DFT results

baddeleyite-type hafnia, nitrogen in an interstitial position paired with niobium replacing hafnium
functional: HSE06
remark: Nb_Hf–N_i can rearrange into a lower defect; shallow levels aren't counted
maximum stable defect charge q: 4 e
most negative thermodynamically stable charge state: -4 e